Computed values

Ni3CoSe8 [C2/m] / r2SCAN+rVV10 / resistivity times mean free path along worst axis 29.9 ×10⁻¹⁶ Ω m²
Ti2Zn3Ga [Pmm2] / DFT-r2SCAN / mean interband ε2 from 800 to 2500 nm 31
NpAc3Rb3Se8 [R-3m] / r2SCAN+rVV10 / mean Bader basin volume (Rb) 29.6 Å³ / mean Bader basin volume (Ac) 26.4 Å³ / mean Bader basin volume (Np) 20.8 Å³ / mean Bader basin volume (Se) 42.4 Å³
C26H22Ag2F14O4S2 [P-1] / r2SCAN+rVV10 shifted to the HSE06 gap / refractive index at long wavelengths 1.67 / electronic permittivity 2.79 / refractive index at 589 nm 1.70 / birefringence at long wavelengths 0.165 / birefringence at 589 nm 0.189 / Abbe number 30